First-principles data

r²SCAN with spin-orbit coupling in second variation run on Mn11Pb2As6 (space group P-3m1, #164) finished: orbital moment mL of the most magnetic atom calculated with r²SCAN = 0.009 μ_B
r2SCAN meta-GGA run on TlYbZnCl7 (space group P-1, #2) finished: ρ_calc = 3.87 g/cc, energy above the convex hull of competing phases = 18 meV per atom, cohesive energy (E_coh) = 3.10 eV atom⁻¹